Relaxed structures from a DFT study of randomly placed Cl atoms on Ni sites in NiAl (Pm-3m); 6.1 per 100 lattice sites, or 12% of the Ni sites

They can include metastable forms, forms that only their symmetry keeps from distorting, and reference structures, such as a clean host or a free molecule. Many lattices were held, and may come from another functional. Learned potentials proposed many of the starting structures, and made any amorphous part.

A periodic cell (106 Al, 13 Cl and 93 Ni atoms), relaxed in PBEsol with the lattice free:
212
Lattice="0.0297 -11.7549 5.7893 2.9222 -5.8729 -11.555 14.6956 2.9147 2.9209" pbc="T T T"
Al 4.365 -7.338 -10.029
Ni 2.732 -6.043 -8.769
Ni 5.804 -8.83 -8.702
Ni 11.805 -5.909 -8.708
Ni 5.889 -5.823 -8.664
Ni 2.866 -8.783 -8.599
Ni 8.943 -6.042 -8.598
Al 4.134 -4.576 -7.369
Al 7.352 -7.389 -7.255
Al 7.58 -4.511 -7.329
Al 10.38 -4.462 -7.251
Al 16.147 -4.503 -7.26
Al 4.357 -10.244 -7.198
Al 10.38 -10.209 -7.208
Al 7.33 -10.148 -7.241
Al 10.387 -7.381 -7.184
Al 13.239 -7.376 -7.188
Al 4.368 -7.328 -7.229
Al 13.154 -4.566 -7.178
Al 4.356 -13.214 -7.12
Cl 5.722 -3.132 -6.253
Ni 8.873 -11.646 -5.913
Ni 8.941 -2.968 -5.875
Ni 3.009 -17.45 -5.775
Ni 2.969 -11.76 -5.769
Ni 2.925 -8.789 -5.832
Ni 5.825 -8.842 -5.791
Ni 8.818 -8.778 -5.779
Ni 11.852 -8.774 -5.754
Ni 17.555 -8.633 -5.781
Ni 9.026 -5.884 -5.766
Ni 14.693 -5.842 -5.825
Ni 11.889 -3.078 -5.768
Ni 2.737 -2.935 -5.821
Ni 5.891 -11.579 -5.697
Ni 11.731 -11.584 -5.707
Ni 14.712 -8.812 -5.712
Ni 11.797 -5.959 -5.726
Ni 2.819 -5.821 -5.73
Ni 14.658 -2.994 -5.664
Cl 6.106 -14.828 -5.629
Ni 2.847 -14.668 -5.625
Cl 6.177 -5.668 -5.314
Al 7.407 -13.186 -4.41
Al 10.467 -13.187 -4.402
Al 13.168 -13.17 -4.422
Al 7.359 -10.199 -4.389
Al 10.342 -10.162 -4.372
Al 4.345 -7.419 -4.366
Al 10.568 -1.582 -4.429
Al 4.398 -16.211 -4.272
Al 4.341 -13.12 -4.285
Al 4.371 -10.254 -4.319
Al 13.252 -10.239 -4.296
Al 7.452 -7.43 -4.281
Al 10.359 -7.366 -4.315
Al 13.254 -7.333 -4.301
Al 16.124 -7.307 -4.282
Al 10.431 -4.456 -4.347
Al 13.279 -4.473 -4.265
Al 1.417 -4.405 -4.28
Al 16.109 -4.441 -4.258
Al 13.288 -1.502 -4.317
Al 16.105 -1.517 -4.328
Al 7.48 -16.303 -4.238
Al 16.079 -10.088 -4.158
Al 4.153 -4.346 -4.234
Al 7.721 -4.199 -4.124
Ni 11.643 -14.708 -2.979
Ni 2.909 -8.798 -2.97
Ni 5.984 -5.591 -3.019
Ni 8.844 -14.772 -2.924
Ni 3.095 -14.645 -2.913
Cl 8.903 -11.916 -2.864
Ni 5.87 -11.83 -2.944
Ni 11.916 -11.763 -2.878
Ni 5.957 -8.863 -2.924
Ni 11.743 -8.85 -2.871
Ni 8.892 -8.744 -2.872
Ni 2.974 -5.999 -2.921
Ni 8.905 -5.981 -2.904
Ni 11.776 -5.883 -2.874
Ni 5.744 -2.95 -2.86
Ni 6.015 -14.609 -2.835
Ni 2.865 -11.636 -2.822
Ni 14.737 -11.622 -2.847
Ni 14.622 -8.738 -2.83
Ni 14.681 -5.92 -2.802
Ni 14.708 -2.985 -2.8
Ni 11.929 -2.932 -2.843
Ni 2.879 -3.064 -2.679
Cl 14.367 -14.537 -2.612
Cl 8.882 -2.812 -2.313
Al 4.747 -7.201 -1.661
Al 1.254 -7.334 -1.583
Al 4.365 -13.119 -1.482
Al 1.401 -10.313 -1.481
Al 4.522 -10.347 -1.535
Al 1.659 -1.256 -1.512
Al 10.448 -13.344 -1.394
Al 7.434 -13.173 -1.428
Al 13.221 -10.26 -1.437
Al 7.364 -10.175 -1.424
Al 10.331 -10.174 -1.396
Al 16.167 -10.237 -1.385
Al 10.325 -7.37 -1.401
Al 7.453 -7.327 -1.444
Al 13.181 -7.341 -1.436
Al 16.175 -7.344 -1.442
Al 4.436 -4.487 -1.385
Al 10.401 -4.543 -1.41
Al 13.27 -4.455 -1.385
Al 16.121 -4.45 -1.404
Al 13.269 -1.478 -1.385
Al 16.237 -13.158 -1.292
Al 13.15 -13.062 -1.266
Al 1.623 -4.655 -1.344
Al 7.278 -4.551 -1.316
Al 4.396 -1.663 -1.34
Al 7.138 -1.489 -1.28
Al 10.561 -1.374 -1.297
Cl 3.108 -8.551 -0.576
Ni 11.576 -11.671 -0.06
Ni 14.66 -8.817 -0.114
Ni 11.734 -3.06 -0.053
Ni 3.025 -11.836 -0.033
Ni 14.728 -11.738 0.009
Ni 5.95 -11.585 0.005
Ni 8.775 -11.63 0.046
Ni 6.026 -8.731 -0.026
Ni 8.877 -5.861 -0.014
Ni 11.756 -5.922 0.019
Ni 5.895 -3.082 0.039
Ni 8.841 -0.163 0.005
Ni 5.782 0.01 -0.01
Ni 14.687 0.007 0.003
Ni 8.832 -8.86 0.068
Ni 11.822 -8.777 0.058
Ni 14.67 -6.009 0.05
Ni 3.038 -2.959 0.129
Ni 8.846 -2.965 0.08
Ni 14.65 -2.856 0.052
Ni 6.029 -5.995 0.158
Ni 2.964 -0.237 0.215
Ni 11.825 0.049 0.198
Cl 3.188 -6.15 0.734
Al 7.043 -13.402 1.256
Al 13.126 -10.411 1.328
Al 1.332 -10.159 1.262
Al 16.267 -10.391 1.353
Al 4.393 -10.276 1.374
Al 13.143 -7.337 1.431
Al 13.138 -4.437 1.417
Al 1.339 -4.32 1.449
Al 13.124 -1.599 1.422
Al 10.292 -1.533 1.438
Al 10.217 1.387 1.381
Al 1.514 -13.306 1.546
Al 10.345 -10.208 1.461
Al 1.175 -7.406 1.534
Al 7.508 -7.323 1.514
Al 10.304 -7.344 1.464
Al 7.464 -4.411 1.484
Al 10.333 -4.437 1.473
Al 4.498 -1.536 1.527
Al 7.384 -1.542 1.464
Al 7.395 1.324 1.45
Al 13.132 1.554 1.52
Al 4.224 -13.21 1.569
Al 7.215 -10.108 1.582
Al 4.539 -4.336 1.58
Al 4.794 -7.547 1.696
Cl 8.781 -12.161 2.256
Cl 14.819 0.033 2.384
Ni 2.69 -11.442 2.581
Cl 14.64 -9.198 2.705
Ni 2.818 -8.763 2.807
Ni 14.552 -5.857 2.792
Ni 5.812 -11.955 2.878
Ni 14.707 -11.883 2.897
Ni 11.934 -11.79 2.904
Ni 11.611 -8.868 2.945
Ni 8.918 -5.872 2.919
Ni 11.786 -5.945 2.949
Ni 6.049 -5.767 2.924
Ni 14.599 -3.096 2.906
Ni 8.926 -2.954 2.923
Ni 11.72 -2.867 2.879
Ni 11.662 -0.091 2.886
Ni 8.868 -8.795 2.966
Ni 2.631 -5.956 2.976
Ni 6.016 -2.948 2.95
Cl 5.316 -8.912 3.976
Al 13.049 -4.315 4.247
Al 4.164 -10.838 4.26
Al 7.506 -10.444 4.347
Al 1.38 -10.208 4.289
Al 13.199 -7.463 4.269
Al 4.35 -6.867 4.27
Al 10.336 -10.376 4.351
Al 10.294 -7.32 4.364
Al 7.505 -7.245 4.384
Al 10.325 -4.411 4.371
Al 13.167 -1.481 4.359
Al 13.183 -10.375 4.455
Ni 8.904 -8.92 5.747
Ni 11.775 -8.778 5.695
Ni 11.687 -5.916 5.848
Ni 14.663 -8.929 5.915
Cl 14.124 -5.726 5.908
Ni 6.226 -8.817 6.01
Al 13.151 -7.432 7.363

A periodic cell (106 Al, 13 Cl and 93 Ni atoms), relaxed in PBEsol with the lattice free:
212
Lattice="-2.9379 5.9241 -11.5273 2.9532 -11.8222 -5.7546 -14.7002 -2.9449 0.0111" pbc="T T T"
Al -1.45 -4.212 -15.964
Al -13.306 -7.275 -15.89
Al -10.504 -7.261 -15.934
Al -7.561 -4.563 -15.909
Al -4.097 -4.534 -15.932
Al -7.029 -7.299 -15.761
Al -4.251 -7.345 -15.822
Cl -5.847 -3.561 -14.652
Cl -0.502 -5.892 -14.544
Cl -11.304 -3.265 -14.54
Ni -11.965 -8.791 -14.437
Ni -8.904 -5.793 -14.366
Ni -14.683 -5.71 -14.361
Ni -8.834 -2.991 -14.396
Ni -14.778 -2.929 -14.371
Ni -2.754 -2.924 -14.414
Ni -11.889 -6.099 -14.314
Ni -5.669 -5.924 -14.337
Ni -2.895 -5.843 -14.295
Al -10.339 -10.252 -13.006
Al -10.313 -7.399 -13.004
Al -7.259 -7.303 -12.991
Al -7.223 -1.576 -12.962
Al -4.322 -1.474 -12.958
Al -13.301 -10.308 -12.938
Al -1.455 -7.489 -12.852
Al -13.289 -7.38 -12.872
Al -4.278 -7.331 -12.904
Al -7.44 -4.505 -12.86
Al -13.265 -4.388 -12.902
Al -16.195 -1.479 -12.901
Al -13.18 -1.485 -12.94
Al -1.454 -1.413 -12.909
Al -4.382 1.455 -12.942
Al -10.264 -4.509 -12.795
Al -4.21 -4.422 -12.833
Al -1.471 -4.266 -12.829
Al -10.337 -1.382 -12.796
Al -10.241 1.368 -12.776
Al -7.063 1.538 -12.791
Ni -8.675 -8.746 -11.555
Ni -5.853 -8.728 -11.567
Ni -8.869 -6.058 -11.575
Ni -5.774 -5.782 -11.564
Ni -8.804 -2.865 -11.613
Ni -2.866 -8.872 -11.489
Ni 0.09 -8.837 -11.531
Ni -14.695 -5.861 -11.499
Ni -2.765 -5.91 -11.487
Ni -11.834 -5.763 -11.482
Ni -5.798 -2.999 -11.456
Ni -14.635 -2.855 -11.545
Ni -2.942 -2.828 -11.461
Ni -5.858 -0.133 -11.548
Ni -2.965 -0.01 -11.475
Ni -14.957 2.906 -11.493
Ni -8.629 2.914 -11.474
Ni -2.967 2.858 -11.481
Ni -5.838 3.009 -11.513
Ni -11.353 3.084 -11.492
Ni -0.091 -5.87 -11.412
Ni -11.771 -3.004 -11.356
Ni -14.877 -0.07 -11.405
Ni -8.618 -0.069 -11.335
Cl -11.676 -9.14 -11.062
Cl -11.818 0.306 -10.726
Al -4.342 -10.18 -10.168
Al -4.454 4.28 -10.154
Al -1.396 -7.421 -10.083
Al -4.332 -7.276 -10.144
Al -13.328 -7.232 -10.052
Al -10.33 -7.239 -10.109
Al -7.266 -7.168 -10.127
Al -10.254 -4.414 -10.073
Al -7.357 -4.43 -10.142
Al -4.293 -4.423 -10.077
Al -7.268 -1.54 -10.058
Al -1.444 -1.43 -10.091
Al -4.428 1.413 -10.072
Al -13.711 1.51 -10.059
Al -13.356 -10.436 -9.967
Al -13.293 -4.374 -10.04
Al -1.469 -4.344 -10.044
Al -10.124 -1.619 -9.979
Al -13.338 -1.547 -9.956
Al -4.399 -1.471 -10.047
Al -16.332 1.408 -10.038
Al -1.485 1.432 -10.044
Al -9.843 1.53 -10
Al -7.173 1.455 -10.02
Al -10.117 -10.478 -9.895
Al -7.3 -9.709 -9.948
Cl -11.865 2.745 -9.261
Ni -2.894 -8.801 -8.744
Ni -9.012 -8.666 -8.697
Ni -2.766 -5.981 -8.705
Ni -11.818 -5.866 -8.7
Ni -8.849 -5.918 -8.712
Ni -5.847 -5.805 -8.673
Ni 0.08 -5.824 -8.713
Ni -5.843 -3.044 -8.738
Ni -2.891 0.043 -8.675
Ni -11.791 -11.781 -8.634
Ni -0.061 -8.939 -8.568
Ni -11.849 -8.735 -8.614
Ni -5.646 -8.664 -8.611
Ni -8.703 -3.085 -8.631
Ni -14.771 -2.962 -8.573
Ni -11.77 -2.947 -8.643
Ni -2.919 -2.868 -8.62
Ni -0.048 -2.869 -8.615
Ni -8.804 -0.005 -8.563
Ni -5.841 -0.041 -8.603
Ni -2.97 2.802 -8.629
Ni -5.807 2.981 -8.588
Ni -8.585 3.052 -8.59
Ni -11.6 -0.209 -8.451
Ni -14.799 0.058 -8.545
Cl -5.129 -11.798 -8.433
Cl -8.099 -11.885 -7.794
Al -4.203 -4.516 -7.351
Al -7.355 -1.527 -7.355
Al -1.463 -10.435 -7.261
Al -7.332 -9.85 -7.264
Al -7.342 -7.276 -7.307
Al -1.318 -7.306 -7.31
Al -4.353 -7.215 -7.329
Al -7.425 -4.555 -7.252
Al -10.304 -4.489 -7.271
Al -4.26 -1.329 -7.262
Al -10.449 -13.313 -7.179
Al -13.205 -10.251 -7.211
Al 1.458 -10.316 -7.243
Al -10.44 -10.138 -7.195
Al -13.261 -7.332 -7.222
Al -10.376 -7.291 -7.23
Al -13.26 -4.391 -7.226
Al -1.418 -4.408 -7.242
Al -10.223 -1.605 -7.169
Al -13.244 -1.542 -7.169
Al -1.471 -1.441 -7.188
Al -10.17 1.518 -7.166
Al -7.255 1.533 -7.218
Al -4.389 1.465 -7.172
Al -1.507 1.457 -7.172
Al -4.175 -10.105 -7.059
Cl -5.664 -2.885 -6.224
Ni -11.775 -11.768 -5.856
Ni -8.894 -8.724 -5.927
Ni -5.812 -5.966 -5.887
Ni -11.863 -5.884 -5.899
Ni 0.011 -5.891 -5.858
Ni -8.377 -0.101 -5.932
Ni -12.047 0.145 -5.928
Ni 0.135 -11.857 -5.824
Ni 2.805 -11.796 -5.816
Ni 0.108 -8.77 -5.823
Ni -8.785 -6.031 -5.781
Ni -2.892 -5.771 -5.768
Ni -11.676 -3.132 -5.782
Ni -8.888 -3.081 -5.788
Ni 0.009 -2.951 -5.772
Ni -14.811 -2.919 -5.767
Ni -2.753 -2.937 -5.803
Ni -14.707 -0.141 -5.75
Ni -2.827 -11.792 -5.725
Ni -9.121 -11.625 -5.721
Ni -5.957 -8.779 -5.723
Ni -11.768 -8.674 -5.669
Ni -3.006 -0.024 -5.694
Ni -5.848 0.098 -5.725
Ni -5.686 -12.164 -5.596
Cl -2.956 -8.272 -5.555
Cl -10.186 -0.072 -4.73
Al -7.293 -10.524 -4.601
Al -10.163 -4.682 -4.466
Al -4.27 -4.379 -4.452
Al -13.416 -4.344 -4.473
Al -7.334 -7.311 -4.353
Al 1.52 -7.312 -4.355
Al -7.346 -4.538 -4.409
Al -7.23 -1.707 -4.414
Al -10.409 -10.275 -4.334
Al -13.296 -7.372 -4.333
Al -10.299 -7.4 -4.257
Al -1.175 -7.248 -4.261
Al -1.416 -4.432 -4.345
Al -13.262 -1.532 -4.328
Al -1.501 -1.484 -4.325
Al -4.393 1.477 -4.3
Al -1.494 1.477 -4.316
Al -4.59 -7.194 -4.168
Al -4.417 -1.358 -4.195
Al -10.339 -2.207 -4.029
Ni -2.964 -2.993 -2.956
Ni -2.71 -5.955 -2.906
Cl -11.943 -5.321 -2.933
Ni -14.781 -2.984 -2.893
Ni -5.772 -2.969 -2.903
Ni -0.159 -3.003 -2.885
Ni -2.856 0.006 -2.874
Ni -8.774 -5.922 -2.833
Ni 0.103 -5.839 -2.803
Ni -8.649 -3.307 -2.771
Ni -12.116 -3.012 -2.7
Cl -5.589 -5.407 -2.62
Al -1.515 -1.537 -1.489
Al -7.078 -1.651 -1.401
Al -4.339 -1.466 -1.438
Al -10.237 -4.658 -1.3
Al -13.508 -4.451 -1.271
Al -10.202 -2.05 -1.268

A periodic cell (106 Al, 13 Cl and 93 Ni atoms), relaxed in PBEsol with the lattice free:
212
Lattice="0.0197 -5.7789 11.9342 -8.7372 8.6484 5.9422 -11.6375 -8.6281 -2.9829" pbc="T T T"
Al -10.291 -7.223 -1.413
Al -13.123 -7.264 -1.323
Al -7.459 -4.556 -1.019
Ni -6.255 -2.779 0.04
Ni -11.559 -8.712 0.057
Ni -8.948 -5.911 0.082
Ni -11.748 -5.811 0.12
Ni -14.506 -5.674 0.107
Ni -8.858 -2.8 0.092
Al -4.375 -1.493 0.863
Al -4.53 -4.251 1.099
Al -1.303 -1.536 1.403
Al -7.494 -1.256 1.402
Al -10.262 -4.299 1.512
Al -13.075 -1.521 1.487
Al -10.296 -1.344 1.512
Al -13.111 -7.226 1.572
Al -10.255 -7.226 1.569
Al -15.968 -4.289 1.568
Al -13.082 -4.275 1.555
Al -7.393 -4.251 1.564
Cl -3.091 -0.847 2.747
Ni -5.946 -5.715 2.827
Ni -8.801 -8.699 2.95
Ni -8.785 -5.686 2.941
Ni -8.925 -2.758 2.938
Cl -5.298 0.818 2.908
Ni -11.622 -8.644 3.008
Ni -11.645 -5.719 2.997
Cl -3.44 -3.686 2.966
Ni -17.401 -2.917 3.015
Ni -14.515 -2.84 3.038
Ni -11.653 -2.829 3.043
Ni -8.771 0.038 3.018
Ni -8.593 2.756 3.017
Ni -14.441 -5.659 3.069
Cl -5.715 -1.986 3.108
Ni -14.412 -0.137 3.07
Ni -11.577 0.065 3.108
Ni -5.852 3.013 3.106
Cl -17.335 -0.514 3.191
Al -7.388 -7.257 4.22
Al -7.34 -4.104 4.279
Al -10.115 -10.121 4.447
Al -10.184 -7.149 4.394
Al -12.773 4.187 4.448
Al -13.01 -10.065 4.461
Al -13.038 -7.167 4.505
Al -15.97 -4.324 4.508
Al -13.048 -4.295 4.534
Al -10.216 -4.271 4.47
Al -10.205 -1.412 4.544
Al -15.97 1.441 4.482
Al -13.039 1.428 4.538
Al -9.953 4.268 4.51
Al -18.982 -1.504 4.62
Al -13.041 -1.454 4.563
Al -1.343 -1.518 4.641
Al -7.422 -1.297 4.638
Al -10.1 1.424 4.596
Al -7.314 1.445 4.625
Al -7.204 4.298 4.554
Al -15.829 -1.563 4.685
Al -4.643 -4.381 4.781
Al -4.255 1.546 4.829
Al -4.387 -1.316 4.931
Ni -8.74 -8.57 5.798
Ni -11.451 5.737 5.779
Ni -11.587 -11.479 5.889
Ni -11.492 -8.591 5.864
Cl -6.62 -5.796 5.925
Ni -8.891 -5.703 5.92
Ni -8.7 -2.876 5.947
Ni -8.559 5.861 5.86
Ni -14.487 -8.643 5.95
Ni -14.503 -5.774 5.965
Ni -11.594 -5.794 5.956
Ni -17.453 -2.863 5.979
Ni -11.611 -2.878 6.022
Ni -2.979 -2.83 6.046
Ni -11.607 0.038 5.99
Ni -14.576 0.065 5.953
Ni -14.515 2.801 5.982
Ni -11.522 2.912 6.005
Ni -14.47 -2.971 6.088
Ni -17.503 -0.022 6.133
Ni -8.785 0.042 6.115
Ni -2.813 0.002 6.122
Ni -5.848 2.819 6.064
Ni -8.67 2.88 6.061
Ni -5.935 -2.707 6.172
Ni -5.898 0.061 6.164
Al -12.914 -9.968 7.218
Al -10.18 -10.107 7.336
Al -4.545 -6.92 7.257
Al -1.468 -4.223 7.327
Al -15.996 -7.227 7.402
Al -13.032 -7.228 7.417
Al -10.164 -7.236 7.443
Al -16.014 -4.388 7.402
Al -13.022 -4.399 7.422
Al -10.197 -4.324 7.442
Al -13.101 -1.397 7.39
Al -16.067 1.466 7.4
Al -13.05 1.524 7.44
Al -10.046 4.381 7.375
Al -4.447 -4.17 7.481
Al -18.904 -1.495 7.493
Al -15.957 -1.435 7.452
Al -10.194 -1.444 7.452
Al -10.159 1.501 7.497
Al -7.223 4.357 7.474
Al -7.4 -7.292 7.56
Al -7.365 -4.186 7.58
Al -7.375 -1.38 7.559
Al -4.362 -1.378 7.581
Al -7.32 1.488 7.56
Al -4.336 1.457 7.555
Ni -3.049 -5.634 8.691
Ni -14.543 -5.848 8.8
Ni -14.558 -3.046 8.802
Ni -17.391 -2.918 8.849
Ni -11.664 -2.858 8.846
Ni -2.823 -2.89 8.793
Ni -11.628 0.061 8.769
Ni -11.407 -11.547 8.874
Cl -8.133 -9.455 8.916
Ni -11.653 -8.735 8.931
Ni -14.533 -8.603 8.879
Ni -17.449 -5.844 8.946
Ni -11.581 -5.848 8.912
Ni -8.739 -5.737 8.934
Ni -8.805 -2.932 8.949
Ni -5.889 0.029 8.911
Ni -14.518 0.181 8.874
Ni -5.813 2.887 8.934
Ni -8.721 3.016 8.931
Ni -5.92 -5.648 9.011
Ni -20.213 -2.96 9.023
Ni -5.864 -2.828 8.957
Ni -8.785 0.034 8.99
Ni -8.723 5.732 9.047
Ni -8.813 -11.702 9.069
Ni -11.507 2.764 9.064
Cl -5.645 -8.606 9.772
Al -13.304 -1.463 10.062
Al -4.079 -7.038 10.198
Al -13.11 -4.469 10.242
Al -16.027 -1.446 10.218
Al -15.993 -4.434 10.298
Al -18.784 -4.345 10.347
Al -4.358 -4.26 10.272
Al -1.388 -4.283 10.339
Al -10.049 -1.514 10.311
Al -4.411 -1.402 10.312
Al -13.175 1.579 10.318
Al -15.93 -7.253 10.391
Al -13.097 -7.26 10.371
Al -10.2 -7.271 10.367
Al -10.308 -4.272 10.391
Al -7.349 -4.254 10.445
Al -7.282 -1.408 10.424
Al -7.233 1.425 10.408
Al -10.055 1.514 10.401
Al -7.214 4.281 10.43
Al -10.087 4.344 10.526
Al -10.289 -10.166 10.566
Al -12.968 -10.056 10.61
Al -7.442 -6.918 10.604
Cl -11.669 -0.368 11.417
Ni -14.638 -2.962 11.467
Ni -2.768 -5.732 11.686
Ni -5.674 -5.642 11.722
Ni -11.714 -5.881 11.815
Ni -17.334 -5.822 11.826
Ni -9.05 -5.644 11.847
Ni -5.873 -2.882 11.842
Cl -2.543 -2.435 11.82
Ni -14.651 0.007 11.786
Ni -8.646 2.83 11.835
Ni -14.469 -8.697 11.855
Ni -14.502 -5.759 11.95
Ni -17.492 -3.065 11.926
Ni -8.734 -2.828 11.887
Ni -5.706 -0.108 11.853
Ni -11.641 3.012 11.904
Ni -11.559 -8.589 11.952
Ni -0.129 -5.68 11.992
Ni -8.603 0.014 11.966
Cl -12.44 -2.815 12.396
Al -16 -1.526 12.85
Al -4.12 -4.106 13.046
Al -10.355 1.284 13.226
Al -15.838 -7.306 13.301
Al -7.341 -4.327 13.259
Al -7.096 1.299 13.333
Al -18.874 -4.381 13.41
Al -15.992 -4.402 13.392
Al -7.188 -1.492 13.408
Al -13.05 -4.658 13.541
Al -10.151 -4.329 13.456
Al -9.938 -1.522 13.545
Al -13.04 -0.862 13.49
Al -4.435 -1.394 13.553
Cl -14.436 -2.482 14.459
Cl -8.966 2.683 14.609
Ni -8.573 -0.142 14.938
Ni -11.319 -0.126 14.965
Ni -5.861 0.035 15.024
Ni -11.297 -2.968 15.088
Al -7.234 1.484 16.342
Al -10.067 1.379 16.401
